First-principles data

[transition-state theory on rev-vdW-DF2//r2SCAN+rVV10] TiN(111) with F adsorbed at full coverage in the would-be N positions of the next layer, reaction F* + Hf(NMe2)4 → NMe2* + HfF(NMe2)3 (Hf(NMe2)4 = tetrakis(dimethylamido)hafnium), 0.93 nm² supercell, gas pressure 10 Pa (remark: this method missed its lab check on sticking probabilities; crowded by its periodic images; the saddle may be that of another motion): Arrhenius activation energy of the surface reaction starting from the adsorbed state at 250 °C = 1.80 eV, common logarithm of the forward reaction rate coefficient (per second, from the adsorbed state) at 250 °C = -6.7, log10 of the reaction probability per impingement at T = 250 °C = -22.3
[optB88-vdW//r2SCAN+rVV10] pristine Cu(111), reaction Ru(EtCp)(NC4H4) → Ru(EtCp)* + NC4H4* (Ru(EtCp)(NC4H4) = (ethylcyclopentadienyl)(pyrrolyl)ruthenium) at a full inhibitor layer of aniline (bound by aniline → C6H6N* + ½ H2; 5.4 per nm²), less one molecule per cell,, surface cell area 1.48 nm² (remark: not checked against measurements; a higher saddle may lie on the way; a surface atom is drawn up, over an unknown barrier; from a constrained structure, not a true saddle): E_TS relative to the separated reactants = 1.96 eV, activation barrier from the adsorbed state = 2.74 eV, E_TS(inhibited) − E_TS(uninhibited), each at its best site = 2.13 eV
[transition-state theory on r2SCAN+rVV10] amorphous SiO2 with 4.1 OH per nm², reaction O-H* + Y(MeCp)3 → O-Y(MeCp)2* + MeCpH (Y(MeCp)3 = tris(methylcyclopentadienyl)yttrium) at a full inhibitor layer of (dimethylamino)trimethylsilane (bound by SiMe3(NMe2) + H* → SiC3H9* + C2H7N; 2.8 per nm²), 1.45 nm² cell, gas at 10 Pa (remark: not checked against measurements; a product has no bond to the surface, and might desorb; a spectator ligand has slipped on or left its metal; one patch of a glass that a learned potential made; other bonds change too; the slab has a lower form; with estimated vibrations): log10 of the net rate per site in s⁻¹ at 150 °C, for this reaction in the absence of competing ones = -31.7, log10 of the net rate per site in s⁻¹ at 250 °C, for this reaction in the absence of competing ones = -26.2, log10 of the net rate per site in s⁻¹ at 350 °C, for this reaction in the absence of competing ones = -22.4
[transition-state theory on r2SCAN+rVV10] (2×1) oxygen-covered W(110) surface (½ ML in threefold sites), reaction [C4H9S]* + MoCl5 → Cl* + [C4H9S]MoCl4 at a full inhibitor layer of butanethiol (bound by BuSH → C4H9S* + ½ H2; 5.3 per nm²), 1.70 nm² supercell, gas pressure 10 Pa (remark: not checked against measurements; a higher saddle may lie on the way; an inhibitor lifts off the surface, over an unknown barrier; each molecule is taken to wait as the bound ion; from a constrained structure, not a true saddle; the adsorbed precursor is ionized, so this holds only at about one per cell; with estimated vibrations): Arrhenius activation energy of the surface reaction starting from the adsorbed state at 400 °C = 1.58 eV, log10 of the pre-exponential factor for the reaction from the adsorbed state in s⁻¹ at 400 °C = 12.4, common logarithm of the forward reaction rate coefficient (per second, from the adsorbed state) at 400 °C = 0.6
[optB88-vdW//r2SCAN+rVV10] bare Ru(0001), reaction C6H9* + H2 → BuCCH + H* at a full inhibitor layer of 1-hexyne (bound by BuCCH → C6H9* + ½ H2; 6.3 per nm²), 1.57 nm² cell (remark: r2SCAN+rVV10 missed its lab check on layers' densities and losses; a higher saddle may lie on the way; a lower path may exist): activation barrier from the adsorbed state = 1.41 eV, E_TS relative to the separated reactants = 1.34 eV
[transition-state theory on HSE06-D3(BJ)//r2SCAN+rVV10] a-HfO2 slab with 6.7 surface OH per nm², reaction O-[C6H12BO2]* + HfCl4 → O-HfCl3* + [C6H12BO2]Cl at a full inhibitor layer of pinacolborane (bound by HBpin + H* → BC6H12O2* + H2; 3.3 per nm²), less one molecule per cell,, 1.19 nm² supercell, gas pressure 10 Pa (remark: not checked against measurements; one patch of a glass that a learned potential made; with estimated vibrations): log10 of the net rate per site in s⁻¹ at 150 °C, for this reaction in the absence of competing ones = -5.9, log10 of the net rate per site in s⁻¹ at 250 °C, for this reaction in the absence of competing ones = -4.9, log10 of the net rate per site in s⁻¹ at 350 °C, for this reaction in the absence of competing ones = -4.2